Q: What does r2SCAN-L give for Ga4AlN4As in I-4m2 (at 10 GPa)?
A: The DOS near E_F (about ±0.2 eV) is 0.071 states/eV per atom.

Task: estimate the DFT (PBEsol) result for tetragonal SnGe7C2 in I-4m2.
Answer: DOS near E_F (about ±0.2 eV) 0.151 states/eV per atom

Task: estimate the DFT (r2SCAN) result for trigonal W2C (ditungsten carbide) in P-31m.
Answer: DOS near E_F (about ±0.2 eV) 0.536 states/eV per atom

Q: What does DFT (LDA) give for trigonal Pt2Se3Te in P3m1 (uniaxial strain ∥ [1-100]: +2%)?
A: The DOS near E_F (about ±0.2 eV) is 0.323 states/eV per atom.

Task: estimate the DFT (LDA) result for trigonal BiPbAu in P3m1.
Answer: DOS near E_F (about ±0.2 eV) 0.501 states/eV per atom and mean Fermi velocity ⟨v_F⟩ 10.23 10⁵ m/s

Q: What does HISS give for C49 titanium disilicide (biaxial ε_∥ = -1%, (100) plane)?
A: The DOS near E_F (about ±0.2 eV) is 0.184 states/eV per atom, the ΔE vs. the undeformed cell is 2.756 meV per atom and the ⟨σ_∥⟩ (tension positive) is -3.249 GPa.

Task: estimate the DFT (LDA) result for tetragonal BiTe3 in P4/mmm (remark: doubtful).
Answer: DOS near E_F (about ±0.2 eV) 0.536 states/eV per atom

Task: estimate the rVV10 result for KPtF6 in R-3.
Answer: DOS near E_F (about ±0.2 eV) 1.256 states/eV per atom

Task: estimate the DFT (PBEsol) result for tetragonal Rh3Ir in P4/mmm.
Answer: DOS near E_F (about ±0.2 eV) 1.150 states/eV per atom, mean Fermi velocity ⟨v_F⟩ 5.006 10⁵ m/s, unscreened plasma energy averaged over polarisation directions 9.048 eV, Drude ħω_p (ab-plane component) 9.186 eV, c-axis Drude plasma frequency 8.764 eV and ρ × λ (directional average) 3.964 10⁻¹⁶ Ω m²

Task: estimate the hybrid DFT (HSE06) result for tetragonal CuPdSrGe2 in I-4m2.
Answer: DOS near E_F (about ±0.2 eV) 0.359 states/eV per atom, G_VRH 37.17 GPa, aggregate Young's modulus Y (VRH) 96.74 GPa, elastic stiffness constant C11 144.6 GPa, elastic stiffness constant C12 30.52 GPa and elastic stiffness constant C13 64.33 GPa

Task: estimate the OFR2 result for Ti3Ru4Ir in R-3m.
Answer: DOS near E_F (about ±0.2 eV) 0.796 states/eV per atom

Q: What does LAK give for orthorhombic Ag3LaSi2 in Cmmm?
A: The DOS near E_F (about ±0.2 eV) is 0.357 states/eV per atom.

Task: estimate the HISS result for trigonal Al3GaN2As2 in P3m1.
Answer: DOS near E_F (about ±0.2 eV) 0.051 states/eV per atom

Q: What does DFT (r2SCAN) give for MoPt3 in Pmmn (+1.6% biaxial strain in the (100) plane, other dimensions held)?
A: The DOS near E_F (about ±0.2 eV) is 0.696 states/eV per atom, the ΔE vs. the undeformed cell is 15.56 meV per atom and the ⟨σ_∥⟩ (tension positive) is 9.694 GPa.

Task: estimate the DFT (PBEsol) result for cubic Al2Sc6CN in Fm-3m (uniaxial strain ∥ [111]: -1.2%).
Answer: DOS near E_F (about ±0.2 eV) 0.327 states/eV per atom, ΔE vs. the undeformed cell 1.631 meV per atom and longitudinal stress in uniaxial tension (+) or compression (−) -2.540 GPa

Q: What does hybrid DFT (HSE06) give for orthorhombic AlGaZnSc in Pmmm?
A: The DOS near E_F (about ±0.2 eV) is 0.236 states/eV per atom, the mean Fermi velocity ⟨v_F⟩ is 9.513 10⁵ m/s, the G_VRH is 69.12 GPa, the aggregate Young's modulus Y (VRH) is 163.7 GPa, the VRH Poisson's ratio is 0.184 and the polycrystalline longitudinal sound velocity is 5.920 km/s.